ordered Mg0.5Cd1.5Pd (P6/mmm, no. 191) by r2SCAN => atomic volume 20.1 A^3/atom
Cs3FCl2 (P-3m1, no. 164) by PBEsol (remark: doubtful) => orientationally averaged effective hole mass (harmonic average) 2.491 m_e